When one H2 molecule in amorphous SiO2 (at one cell's bottleneck, in a ring of 7 Si and 7 O atoms, centred 2.27 Å from the nearest atom of the undisturbed glass, closest contact H to O 2.11 Å) is calculated with r2SCAN on r2SCAN+rVV10 geometries (remark: not checked against measurements; a learned potential made the glass), the overall permeation barrier along the optimal minimum-energy path (MEP) through the glass, referenced to the isolated gas species is 0.41 eV and the migration barrier from the lowest-energy site to the highest saddle point on the most favorable path through the glass is 0.46 eV. When one He atom in organosilicate glass (SiCOH) in porous form (methyl:Si = 2:3, cell formula Si27C18O45H54) (at the bottleneck of one simulation cell, centered 2.62 Å from the nearest atom of the unperturbed glass, shortest guest–host contact He···H 2.72 Å) is calculated with PBE0-D3(BJ) on r2SCAN+rVV10 geometries (remark: not checked against measurements; the glass is a bond-switching model), the overall permeation barrier along the optimal minimum-energy path (MEP) through the glass, referenced to the isolated gas species is -0.03 eV and the migration barrier from the lowest-energy site to the highest saddle point on the most favorable path through the glass is 0.01 eV.